First-principles data

rev-vdW-DF2 predicts that the reaction Rh(CH2CHCH2)2* + O* → Rh(CH2CHCH2)* + CH2CH(CH2)O* on Rh(100) (remark: this method missed its lab check; only an estimate, as no saddle converged) has a reaction barrier referenced to the separately adsorbed reactants of 1.17 eV.

DFT-r2SCAN gives Ti substituting for Mo at the (211) twin boundary in C11b MoSi2 (one solute atom per 0.85 nm²) (remark: not checked against measurements) an effect of solute on work of separation, per solute atom, Rice-Wang (positive = cohesion-enhancing, negative = embrittling), ground-state solute site on either fracture surface of -0.23 eV, a change in work of separation per unit area (solute at its most stable site on either fracture surface) of -0.04 J/m^2 and a surface segregation energy from a substitutional site in bulk MoSi$_{2}$, solute at its most stable site on either fracture surface (negative if bound) of -0.82 eV.

rev-vdW-DF2 predicts that the reaction Zr(CH3NCH2)(N(CH3)2)2(Cp)* → Zr(N(CH3)2)2(Cp)* + CH3NCH2* on Al-terminated D023-ZrAl3(110) (remark: this method puts whole depositions too far uphill) has a ΔE$_{r}$ (each adsorbed species calculated separately) of -0.54 eV.

HSE06-D3(BJ)//r2SCAN+rVV10 gives the etch step (*Ge)2(*GeH)Ge• + CCl4(g) → (*Ge)2(*GeH)GeCl + CCl3(g) (the dangling bond taking Cl from CCl4) on hydrogen-passivated Ge(100)-2×1 surface with one hydrogen atom on each dimer atom (computational cell spanning 1.28 nm² in the surface plane) (remark: its k-points omit Γ, so the gap may be too wide) a calculated thin-slab bandgap (before the etch step, surface states included) of 1.09 eV, a vacuum-aligned HOMO level of the starting slab of -5.11 eV, an energy of the lowest unoccupied state of the initial slab, referenced to vacuum of -4.02 eV, a calculated HOMO–LUMO gap of the thin slab at the transition state, including surface states of 0.98 eV, a calculated band gap E$_{g}$ of the thin slab after reaction (surface states included, any gas-phase product removed) of 1.75 eV and a slab HOMO energy vs. vacuum after reaction, with any gas-phase product removed of -5.42 eV.

HSE06 ΔSCF predicts that an O atom (bonded to 2 Hf at 2.08 to 2.22 Å and 1 Zr at 2.11 Å; 4.0 Å from the defect's centre; 4.6 Å into the orthorhombic Hf0.5Zr0.5O2 from the interface) at interstitial H (charge -1; 4.2 Å into the orthorhombic Hf0.5Zr0.5O2 from the interface) in a stack of orthorhombic Hf0.5Zr0.5O2(100) on amorphous SiO2 (remark: atoms' shifts narrowly missed their lab check; one small model of the interface; the alloy is an ordered stand-in) has an O 1s BE shift with respect to the mean line of pristine o-Hf$_{0.5}$Zr$_{0.5}$O$_{2}$ of -0.48 eV.

PBEsol ΔSCF on HSE06 geometries gives a Si atom (bonded to 1 H at 1.42 Å and 3 N at 1.75 to 1.78 Å; bonded to the added H; 5.7 Å into the amorphous Si3N4 from the interface at the metal face (0001) of Al0.25Ga0.75N) at interstitial H (charge -1; 5.4 Å into the amorphous Si3N4 from the interface at the N face (000-1) of Al0.25Ga0.75N) in a stack of Si3N4 on the polar faces of Al0.25Ga0.75N (remark: atoms' shifts narrowly missed their lab check; one small model of the interface; includes a wider rearrangement of the stack; the frozen core made Si's shifts 12% too large in test molecules) a Si 2p BE shift vs. the same atom without the defect of -1.28 eV, an initial-state contribution to the Si 2p core-level shift relative to the same atom without the defect of -1.35 eV and a final-state relaxation contribution to the Si 2p BE shift vs. the same atom with no defect of 0.07 eV.

LAK + Landauer transport gives P substituting for Al at the Σ5 (210)[001] symmetric tilt grain boundary in CsCl-type NiAl (5.45 solute atoms per nm²) (remark: the same calculation in r2SCAN missed its lab check on pure metals' clean boundaries; may not be converged) a change in specific resistance relative to the clean grain boundary of 0.168 fΩ m², a RA of 1.02 fΩ m², a mean electron reflectivity of 50.8 % and a conductance per area from the Landauer formula of 0.4988 ×10¹⁵ S/m².

DFT-HSE06 predicts that the (N$_{\mathrm{O}}$–Y$_{\mathrm{Ti}}$) defect complex in anatase (TiO$_{2}$) (charge +1, spin 1/2, about Cs symmetry, nucleus: Y with 5 O at 2.12 to 2.26 Å and 1 N at 2.42 Å, part of the defect, 2.42 Å from the atom with the most spin) (remark: the isotropic part lacks core polarization) has an isotropic part of the ⁸⁹Y hyperfine tensor of 4.30 MHz and an Y-89 axial HFCC b (A∥ = a$_{iso}$ + 2b) of -0.55 MHz.

HSE06 (partly with r2SCAN force constants) + T-matrix and Boltzmann transport gives P on O's site in monoclinic HfO2 in P21/c (threefold O site, charge +1, P relaxed off the site, like an interstitial beside a vacancy, no free-carrier scattering, 1e20 defects/cm³, averaged over directions) (remark: the same calculation in r2SCAN missed its lab check on dopants that give free carriers; the defect's scattering is probably a little low; the host's anharmonic force constants fit less well than usual) a κ$_{lat}$ at room temperature with the defect modeled as a pure force-constant perturbation of 10.2 W/m·K.

DFT-HSE06 predicts that the (Ca$_{\mathrm{Al}}$–Mg$_{\mathrm{Al}}$) defect complex in wurtzite AlN in P6$_{3}$mc (charge -1, spin 1/2, about Cs symmetry, nucleus: Al with 4 N at 1.89 Å, 4.15 Å from the atom with the most spin, mean of 2 alike) (remark: the isotropic part lacks core polarization) has a ²⁷Al isotropic hyperfine coupling constant of 0.51 MHz and a b(²⁷Al) = (A$_{∥}$ − A$_{iso}$)/2 of 0.25 MHz.

transition-state theory with Eckart tunneling on CCSD(T)//ωB97X-D3(BJ) predicts that the gas-phase reaction of Al(CH$_{3}$CH(CH$_{3}$)O)(CH$_{3}$)F with HF to form Al(CH$_{3}$CH(CH$_{3}$)O)F$_{2}$ and CH$_{4}$ (remark: the same calculation in ωB97M-V missed its lab check on rates; overstated, as the saddle lies below the reactants) has a log₁₀ of the rate coefficient in cm³ molecule⁻¹ s⁻¹ at 100 °C in the high-pressure limit of -12.2, a log₁₀ of the rate coefficient in cm³ molecule⁻¹ s⁻¹ at 200 °C in the high-pressure limit of -12.4, a log₁₀ of the rate coefficient in cm³ molecule⁻¹ s⁻¹ at 300 °C in the high-pressure limit of -12.5 and a log₁₀ of the rate coefficient in cm³ molecule⁻¹ s⁻¹ at 400 °C in the high-pressure limit of -12.5.

DFT-r2SCAN predicts that an In atom (bonded to 5 O; 3.71 Å from the defect) at an O vacancy holding one H (charge +1; as H on metal; the missing O was bonded to 3 Ga; nearest metals Ga at 1.7 Å, Ga at 2.0 Å, Ga at 2.3 Å, Ga at 3.3 Å and In at 3.5 Å) in non-crystalline In-Ga oxide of metal composition In:Ga = 1:1 (remark: not checked against measurements; a learned potential made the glass; without the cell's charged background, about 0.2 eV higher per unit of positive charge; with the core hole its sign may differ) has an In 1s XPS binding energy shift (initial-state approximation) referenced to the mean of all In sites in the defect-free film of -0.01 eV and an initial-state chemical shift of the In 1s XPS binding energy from the same atom's defect-free value of 0.06 eV.

DFT-HSE06 predicts that Ga on Si's site next to N on O's site in α-quartz SiO2 in P3221 (in its lowest form at each charge) (remark: the supercell may bias an open shell's anisotropy; depends on the cell's size; not checked against measurements) has a rate of change of the formation energy with equibiaxial tensile strain in (001), charge +1, Fermi level at the top of the valence band of -41 meV/%, a dE_f/dε for uniaxial stress ∥ [100] (ε > 0 in tension, q = +1, E$_{F}$ = E$_{VBM}$, min. over orientations) of -97 meV/% and a maximum strain derivative of the defect formation energy over orientations, uniaxial tension along [100], charge state +1, Fermi level at the VBM of 76 meV/%.

harmonic transition-state theory on RPBE//rev-vdW-DF2 gives the reaction CoCp(CO)2* → Co(cyclo[CCHCHCHCH])(CO)2* + H* on Co(0001) (remark: a ligand is bound by another atom than usual; an adsorbate's ring lies on the surface, and has nearly left its metal; a lower path, on which other bonds change too, may exist) a base-10 logarithm of the per-site reverse rate constant in s⁻¹ at 300 °C and unit coverages of 7.4.

r2SCAN+rVV10 gives Al-site Bi in Al2SbAs in P-4m2 (an ordered alloy) a Q$_{Bader}$(Bi), q = +2 of 0.39 e, a Q$_{Bader}$(Bi), q = +1 of 0.44 e and a Q$_{Bader}$(Bi), q = 0 of 0.50 e.

rev-vdW-DF2 predicts that the band of the antisymmetric C-H stretch of CH3 bonded to Al (2 modes per cell) at the reacting site before the step AlMe2* → AlMe* + Me* (earlier: AlMe3 monomer dissociates at its bond to Me) on bare Ru(0001) (1.0 nm² cell) (remark: such values missed their lab check in r2SCAN+rVV10; one Me had left the Al atom beforehand, which the equation doesn't show; other bonds also changed, which the equation doesn't show) has an intensity-weighted ⟨ν̃_harm⟩ of 3010 cm-1.

r2SCAN+rVV10 gives (Zn, Ta) co-doped rutile TiO$_{2}$ with 4 Zn and 8 Ta on Ti sites in 12 formula units (lowest-energy configuration found, zero stress, space group P42/mnm, axes of the ideal rutile cell with a ≤ b) (remark: not checked against measurements) an a-axis lattice constant of 4.726 Å, a lattice parameter b of 4.726 Å, a c-axis lattice constant of 3.061 Å and a unit-cell volume per formula unit (V/Z) of 34.19 Å³.

HSE06-D3(BJ)//r2SCAN+rVV10 predicts that the reaction Co* + 2 Cl* + 2 NH3(g) → CoCl2(NH3)2(g) at the added Co atom (originally bonded to 4 Cl) on CoCl$_{2}$(10$\bar{1}$4) with a single extra CoCl$_{2}$ formula unit (simulation cell with a 1.49 nm² cross-section parallel to the surface) (remark: not checked against measurements; another spin state is close in energy) has an overall reaction energy, normalized per atom removed of -0.88 eV.

DFT-HSE06 gives Al_Ga near the a-Al$_{2}$O$_{3}$/a-InGaZnO$_{4}$ interface (z = 0.3 Å into a-InGaZnO$_{4}$ (z = 0 at interface 2), bonding neighbors: 5 O) (remark: one site in one model; a metastable level; this method missed its lab check) a (+1/0) charge transition level above the a-InGaZnO$_{4}$ VBM of 1.34 eV, a conduction band minimum of amorphous InGaZnO$_{4}$ minus the (+1/0) charge transition level of 1.28 eV, a (+1/0) charge transition level above the a-Al$_{2}$O$_{3}$ VBM of 1.21 eV and a conduction band minimum of amorphous Al$_{2}$O$_{3}$ minus the (+1/0) charge transition level of 4.22 eV.

DFT-r2SCAN predicts that zinc-blende SiC (3C, F-43m) with 6.25% Zn substitution on the Si sublattice (3.0×10²¹ dopants/cm³) (periodically repeated neutral impurity with -43m point symmetry, at the pure host's r2SCAN lattice constants) (remark: not checked against measurements) has an average first-shell distance around zinc of 2.038 Å, a Zn off-center displacement of 0.00 Å, a total spin moment per impurity of 1.99 μB and a mean bond distance between the atom to be replaced and its first neighbours in the perfect host crystal of 1.887 Å.

ωB97X-D3(BJ) predicts that the homogeneous gas reaction in which Ga(CH$_{3}$)$_{3}$ and SiF$_{4}$ swap ligands to yield Ga(CH$_{3}$)$_{2}$F and SiF$_{3}$CH$_{3}$ has a length of the reacting Ga–C bond in the first reactant of 1.97 Å, a MBO(Ga–C) for the reacting bond in the first reactant of 1.03, an atomic charge of Ga in the first reactant from Hirshfeld population analysis of 0.52 e, an internuclear distance of the reacting Si–F bond in the second reactant of 1.57 Å, a Mayer bond order (MBO) of the reactive Si–F bond in the second reactant of 1.20 and a Hirshfeld charge on Si in the second reactant of 0.69 e.

r2SCAN ΔSCF on r2SCAN+rVV10 geometries predicts that a surface Si atom (bonded to 3 Ge, and to F of the adsorbate; 3.3 Å below the adsorbate-free surface's top heavy atom) beside reacted ClF3 (split into Cl (on Si) and 3 × F (on Si)) on Si0.5Ge0.5(100)-(2×1), with one Cl on each dimer atom (coverage 0.82 per nm²) (remark: one random arrangement of the alloy; other products may be lower) has a BE(Si 2p3/2) relative to E$_{vac}$ of the surface prior to adsorption (single-line experimental calibration) of 106.31 eV, a XPS chemical shift of Si 2p3/2 from the substrate component of 1.00 eV, an initial-state contribution to the Si 2p3/2 core-level shift relative to the substrate peak of 0.68 eV and a final-state contribution to the Si 2p3/2 core-level shift relative to the substrate peak of 0.32 eV.

ωB97M-V/SMD//B3LYP-D4 gives acid hydrolysis of the Si–O bond in the SiO$_{2}$ cluster model Si(OSiH$_{3}$)F$_{2}$-OSiH$_{3}$ by aqueous H$_{3}$O⁺ (associative attack at 1 molar etchant, with 4 more water molecules included explicitly) (remark: this method missed its lab check; the change with temperature is unreliable; probably too high, as the hydronium must stay beside the bond) a Gibbs free energy barrier at 80 °C (largest rise from the reactants or any preceding minimum) of 76.6 kJ mol⁻¹, a log10 k (Eyring, per bond, k in s⁻¹, 80 °C, 1 M etchant) of 1.5, a Gibbs free energy barrier at 160 °C (largest rise from the reactants or any preceding minimum) of 93.2 kJ mol⁻¹ and a log10 k (Eyring, per bond, k in s⁻¹, 160 °C, 1 M etchant) of 1.7.

CCSD(T)//ωB97X-D3(BJ) predicts that the gas-phase dissociative electron attachment e⁻ + PhCF3 → C7H4F3⁻ (SMILES FC(F)(F)c1[c]cccc1) + H (parent molecule: trifluoromethylbenzene) (remark: not checked against measurements) has a 0 K thermochemical limit for the reaction of 3.08 eV.